Computed values

Q: What does ωB97X-D3(BJ) give for gaseous IrF5⁻ (doublet, anion of: iridium pentafluoride)?
A: The shortest Ir-F distance (center to ligand) is 1.893 Å, the longest Ir-F distance (center to ligand) is 1.916 Å, the smallest F-Ir-F angle is 90 degrees and the largest F-Ir-F angle is 175 degrees.